Calculated properties

With GFN1-xTB (tight binding), we obtain for Mo1 S8 W3 in Imm2 (ε_[100] = -0.5%, uniaxial) a mean electron mass of 0.78 m_e.

Calculations on Mn1 Mo2 in I4/mmm (in the Nb2Mn lattice) with r2SCAN yield a density of states within about 0.2 eV of the Fermi level of 0.953 states/eV per atom, a mean Fermi velocity of 3.407 10⁵ m/s, a spin polarisation near the Fermi level of 32.36 % and a largest spin moment on one atom of 3.521 μB.

Calculations on hcp Fe in P63/mmc (+3% uniaxial strain along [1-100], other dimensions held) with r2SCAN+rVV10 yield a density of states within about 0.2 eV of the Fermi level of 1.171 states/eV per atom, a mean Fermi velocity of 3.648 10⁵ m/s, an energy relative to the unstrained cell of 15.61 meV/atom and a uniaxial stress, positive in tension of 16.39 GPa.

With HSE06, we obtain for MgCd3Se2Te2 in Cmm2 a theoretical smallest direct gap of 1.738 eV and a median energy of the optical transitions of 5.566 eV.

With PBEsol, we obtain for As1 In2 P5 Sb2 in I-4m2 (in the In2AsAl2P5 lattice) a mean distance to the nearest neighbour of 2.423 Å and a mean distance from the Sb site to its 4 nearest neighbours of 2.556 Å.

With optB88-vdW, we obtain for Ag2 Br6 Cs1 Rb1 in P4/mmm (ordered, space group P4/mmm, 33% unlike pairs) (remark: doubtful: it includes the strain energy of another functional's geometry) an energy relative to the I-4m2 order of -1.121 meV/atom.

With HISS, we obtain for Ge2 Pu1 in P6/mmm (remark: not the ground state) a net moment of 1.6 μB/atom.

Calculations on Rb1 Se2 Yb1 in P63/mmc (in the KYbSe2 lattice) with ωB97X (remark: 4f levels left out) yield a theoretical band gap of 7.3 eV.

Calculations on W1 Zr3 in Immm with PET-OMat-S (machine-learned potential) yield a volume of 21 Å³/atom.

Calculations on Ba2PtCu in P21/m with PBEsol yield a density of states within about 0.2 eV of the Fermi level of 0.621 states/eV per atom, a shear modulus (Hill average) of 15.44 GPa, a Young's modulus (Hill average) of 39.82 GPa, an energy relative to the R3m structure of 21.01 meV/atom, a Poisson's ratio (Hill average) of 0.289 and a longitudinal speed of sound in a polycrystal of 2.618 km/s.

With GW (G0W0@r2SCAN), we obtain for C2 Mg1 N4 Zn1 in R-3m a theoretical smallest direct gap of 5.197 eV.

Calculations on Mo1 O8 W1 Zr1 in Cm (ε_[010] = -1.5%, uniaxial) with GLLB-SC (remark: doubtful) yield a hole mass (harmonic mean over directions) of 2.441 m_e.

With ωB97X, we obtain for Ag2 Hf1 Rb2 Te4 in C2/m ((001) biaxial strain, ε_∥ = +2%, ε_⊥ = 0) a theoretical smallest direct gap of 4.995 eV.

Calculations on InAlPAs in P3m1 with PBEsol yield an elastic constant C13 of 37.00 GPa, an elastic constant C33 of 140.2 GPa, an elastic constant C44 of 27.46 GPa, a Poisson's ratio (Hill average) of 0.289, a Vickers hardness (empirical estimate) of 5.080 GPa and a longitudinal speed of sound in a polycrystal of 5.150 km/s.

Calculations on Ta2C in Pnma with PBEsol yield a density of 15.21 g/cm³, a mean distance to the nearest neighbour of 2.165 Å, a lattice constant a of 10.85 Å, a lattice constant b of 3.059 Å, a lattice constant c of 4.921 Å and a mean distance from the Ta site to its 3 nearest neighbours of 2.177 Å. As measured, Ta2C (hexagonal) has a density of 15.1 g/cm³ (298 K).

With SevenNet-l3i5 (machine-learned potential), we obtain for F6 Sb1 Tl1 in R-3 a lowest optical phonon at the zone centre (negative if imaginary) of 29.62 cm⁻¹.